Simulation summary

Crystal & System & Theory & Remark & C 1s binding energy (referenced to the vacuum level of the adsorbate-free surface, calibrated to one measured line) [eV] \\
\hline
a-SiO$_2$ (4.1 OH/nm²) & C atom (in a molecule with no bond to the surface; bonded to 3 H and N; one of 6 alike) of intact adsorbed HfCp(NMe2)3, adsorbed at a surface density of 0.69 × 10¹⁴ per cm² & HSE06 ΔSCF on r2SCAN+rVV10 geometries & its lab check passed, but had no case like this; one small patch, and a learned potential made the glass; the surface is metastable, as it has a lower form; at best metastable, as a reacted form is lower & 290.92 \\